With hybrid DFT (HSE06), we obtain for interstitial H near the a-Y2O3/a-SiO2 interface (2.0 Å from interface 1 in a-SiO2, bonded to 1 O for q = +1 and to 1 Si for q = -1) (remark: one site in one model; the H stays a proton, with its electrons on the stack's own atoms) a net spin moment of the cell at charge 0 of 1 Bohr magnetons, a nearest-neighbor distance of the H atom, to O, charge state 0 of 0.964 Å, an atomic charge of H in the intrinsic atomic orbital basis, charge state 0 of 0.41 e and a maximum on-site spin moment from Hirshfeld partitioning, on Y, charge state 0 of 0.25 Bohr magnetons.

With r2SCAN ΔSCF on r2SCAN+rVV10 geometries, we obtain for a C atom (in C2H6Ga; bonded to 3 H and Ga; one of 2 alike) of the adsorbed product of the step N-H* + GaMe3 → N-GaMe2* + CH4 on (111) surface of TiN with a full NH overlayer where the next nitrogen layer would lie (1.08 nm⁻² coverage) (remark: its lab check passed, but had no case like this; an idealized termination; the product may have lower forms; the hole is probably overscreened in this small cell) a C 1s core-level binding energy relative to E_F (calibrated against one experimental peak) of 284.48 eV.